Formula, Symmetry, Theory, Result
Sc4AsO2, "Cccm, orthorhombic", DFT-r2SCAN, atomic volume 17.9 Å3/atom
Cd3Se3O10, "P2_1, monoclinic", r²SCAN shifted to the HSE06 gap, long-wavelength refractive index 1.86; electronic dielectric constant 3.48; refractive index at a wavelength of 589 nm 1.90; optical birefringence (λ → ∞) 0.083; birefringence value (Δn) at λ = 589 nm 0.088; Abbe number 36
PbCo3P4O14, "P2_1/c, monoclinic", r²SCAN+U, "Pb 6s PDOS per atom integrated over occupied states 2.0; lead 6s band centre (filled states only, valence band top at zero) -5.52 eV; Pb 6p PDOS per atom integrated over occupied states 0.8; lead 6p band centre (filled states only, valence band top at zero) -4.21 eV; Co 3d PDOS per atom integrated over occupied states 7.2; cobalt 3d band centre (filled states only, valence band top at zero) -2.32 eV"
HfZrCSe, P63mc, DFT-r2SCAN, NN Hf–C separation 2.30 Å; NN Zr–C separation 2.35 Å; NN Hf–Se separation 2.76 Å
In3Zn3Zr2, "Pmmm, orthorhombic", DFT-r2SCAN, Zr 4d partial density of states at the Fermi level per eV per Zr atom 0.70; Zn 3d partial density of states at the Fermi level per eV per Zn atom 0.008; In 5s partial density of states at the Fermi level per eV per In atom 0.010; In 5p partial density of states at the Fermi level per eV per In atom 0.14
Ti3PN2, "P6_3/mmc, hexagonal", DFT-r2SCAN, mean Ti Bader volume 8.4 Å³; mean P Bader volume 18.7 Å³; mean N Bader volume 11.7 Å³
Rb3ScU2Se6, C2/m, r²SCAN+rVV10, calculated energy band gap 0.12 eV
InYbCs2I6, "Fm-3m, cubic", r²SCAN+rVV10, net magnetization 0.00 μB/atom
C18H11BrCl2N2O, P-1, r²SCAN+rVV10, electron mass 17° off the a-axis 1.6 m_0; effective electron mass at 16° to the [110] direction 6.9 m_0; me* (10° from c*) 19 m_0
Ca2Pt6As, C2/m, DFT-r2SCAN, compression modulus 152 GPa
GeSeCl2, "Pnna, orthorhombic", r²SCAN+rVV10, "Ge 4s PDOS per atom integrated over occupied states 1.2; germanium 4s band centre (filled states only, valence band top at zero) -9.83 eV; Ge 4p PDOS per atom integrated over occupied states 2.1; Se 4p PDOS per atom integrated over occupied states 4.3; selenium 4p band centre (filled states only, valence band top at zero) -1.81 eV; Cl 3p PDOS per atom integrated over occupied states 5.3"
RbPuBrCl3, C2/m, r²SCAN+rVV10, electron DOS effective mass 5.4 m_0; effective DOS Nc (T = 300 K) 3.1e+20 cm⁻³; spacing of the two lowest conduction bands in the spin channel of the CBM 0.08 eV; separation between Ec↑ and Ec↓ 1.64 eV; mh* (DOS) 28 m_0; VB effective density of states at room temperature 3.7e+21 cm⁻³
Pd2Mg2La, "I4/mmm, tetragonal", DFT-r2SCAN, interband ε2 at 3 eV 9.5; interband ε2 at 5 eV 5.2
Cs2PS4, "P2_1/m, monoclinic", DFT-HSE06, calculated energy band gap 0.00 eV
Ga3RhNi2, "P4/mmm, tetragonal", DFT-r2SCAN, volume-normalised absorption cross-section of a small spherical particle in water over 400–700 nm 20 μm²/μm³; volume-normalised absorption cross-section of a small spherical particle in water over 700–1350 nm 7.4 μm²/μm³
MnKRbBr4, "P2_1/m, monoclinic", r²SCAN+U+rVV10, CBM effective mass 0.45 m_0
Pu2CrK2Se6, "C2/m, monoclinic", r²SCAN+rVV10, formation energy -1.48 eV/atom
Sn4Au2Pt, "C2/m, monoclinic", DFT-r2SCAN, Pt 5d PDOS per atom integrated over occupied states 9.0; mean energy of the filled platinum 5d states measured from the Fermi level -3.85 eV; Au 5d PDOS per atom integrated over occupied states 9.6; mean energy of the filled gold 5d states measured from the Fermi level -5.15 eV; Sn 5s PDOS per atom integrated over occupied states 1.6; mean energy of the filled tin 5s states measured from the Fermi level -7.20 eV
Al3Fe5Ca8O20, "P1, triclinic", r²SCAN+U, mean Ca Bader volume 11.4 Å³; mean Fe Bader volume 9.5 Å³; mean Al Bader volume 3.2 Å³; mean O Bader volume 14.0 Å³
Ca2CuPdN2, Pmmm, DFT-r2SCAN, compression modulus 103 GPa
Cs2AgF4, Cmce, r²SCAN shifted to the HSE06 gap, calculated absorption threshold measured from the band-gap energy 0.46 eV; direct absorption onset at α = 10 μm⁻¹ 2.88 eV; α_direct at λ = 589 nm 0.00 per μm; limiting efficiency of a 0.5-micrometre-thick solar cell based on the direct absorption spectrum 5.0 %
MoLaCa2O6, "P-1, triclinic", r²SCAN+U, Curie–Weiss temperature 0.65 K
SmLaK2S4, "P2/m, monoclinic", r²SCAN+rVV10, CBM effective mass 0.66 m_0
C8H16Cl6O5Re2, "P-1, triclinic", r²SCAN+rVV10, abs(m_spin) on Re (SOC) 0.13 μB